[DFT-PBEsol] tetragonal HfZr4C4 (space group #87): heat of formation = -0.88 eV atom⁻¹
[AM05] tetragonal Fe3Co5 (space group #139) (remark: doubtful: it includes the strain energy of another functional's geometry): heat of formation = 0.05 eV atom⁻¹
[DFT-r2SCAN] V2TiMoO8 (space group Immm): heat of formation = -2.65 eV atom⁻¹
[DFT-r2SCAN] K2CuCoH6 (space group P-3m1): heat of formation = -0.25 eV atom⁻¹